DFT results

ZnCdO2 in #25, neutral oxygen self-interstitial (O_{i}), under +1% of biaxial strain in the (100) plane (on the ordered crystal's own axes), 32-atom cell
functional: PBE
calculated energy of the lowest unoccupied state relative to the highest occupied state: 0.022 eV

cubic silver oxide
functional: PBE+D2
calculated energy of the lowest unoccupied state relative to the highest occupied state: 0.126 eV

GaIn2P2Sb in #156, neutral phosphorus vacancy defect (v_{P}) (next to 1 Ga and 3 In), 24-atom cell
functional: PBEsol
remark: doubtful: the moment doesn't fit the electron count, so bands are partly filled on this k-mesh
calculated energy of the lowest unoccupied state relative to the highest occupied state: 0.000 eV

BiAl3AsSb in #156
functional: TPSS
calculated energy of the lowest unoccupied state relative to the highest occupied state: 0.079 eV

Ga4TeSe2S in #160, bismuth dopant on a sulfur site (Bi_{S}), 1 in 4
functional: vdW-DF-C09
calculated energy of the lowest unoccupied state relative to the highest occupied state: 0.000 eV

TaNbO5 in Pmc21, Ru substituting for Ta, 1 in 4
functional: HSEsol
calculated energy of the lowest unoccupied state relative to the highest occupied state: 1.786 eV
total magnetic moment per cell: 1 Bohr magnetons
largest single-site spin moment (m_max): 0.645 Bohr magnetons

cassiterite (tin dioxide), neutral tin vacancy defect (v_{Sn}), 24-atom cell
functional: HSE06
calculated energy of the lowest unoccupied state relative to the highest occupied state: 0.000 eV
total magnetic moment per cell: 4 Bohr magnetons
largest single-site spin moment (m_max): 0.556 Bohr magnetons

Si2GeSn in #160
functional: PW91
calculated energy of the lowest unoccupied state relative to the highest occupied state: 0.000 eV

AgAuTe4 in #13
functional: PBE
calculated energy of the lowest unoccupied state relative to the highest occupied state: 0.000 eV

Sn2Hf2S3Se5 in #6, neutral selenium vacancy defect (v_{Se}) (site 4 of 5), 24-atom cell
functional: r²SCAN+D3(BJ)
calculated energy of the lowest unoccupied state relative to the highest occupied state: 0.000 eV

Zn4Hg2Se5Te in #156, thallium dopant on a mercury site (Tl_{Hg}) (next to 4 Se), 25% Tl
functional: HSE06
calculated energy of the lowest unoccupied state relative to the highest occupied state: 0.000 eV
total magnetic moment per cell: 0.998 Bohr magnetons
largest single-site spin moment (m_max): 0.208 Bohr magnetons

2H-tungsten diselenide, neutral tungsten vacancy defect (v_{W}), under +0.5% of biaxial strain in the (0001) plane, 24-atom cell
functional: HSE06
remark: doubtful: the moment doesn't fit the electron count, so bands are partly filled on this k-mesh
calculated energy of the lowest unoccupied state relative to the highest occupied state: 0.000 eV
total magnetic moment per cell: 1.5 Bohr magnetons
largest single-site spin moment (m_max): 0.145 Bohr magnetons

Ge7Si5 in Cm, P substituting for Si (site 1 of 5), 20% P
functional: PBE
calculated energy of the lowest unoccupied state relative to the highest occupied state: 0.000 eV

RuGeS in #31, manganese dopant on a ruthenium site (Mn_{Ru}), 25% Mn
functional: r2SCAN
calculated energy of the lowest unoccupied state relative to the highest occupied state: 0.000 eV

TiSnS3Se in P3m1, neutral Ti-on-Sn antisite, under +1.6% of biaxial strain in the (0001) plane, 24-atom cell
functional: r2SCAN
calculated energy of the lowest unoccupied state relative to the highest occupied state: 0.000 eV

MoSSe in #156, arsenic dopant on a sulfur site (As_{S}) (site 4 of 4), 8.33% As
functional: GFN1-xTB (tight binding)
remark: doubtful: it relaxed to a cell whose proportions differ from the given one's by over 8%
calculated energy of the lowest unoccupied state relative to the highest occupied state: 0.000 eV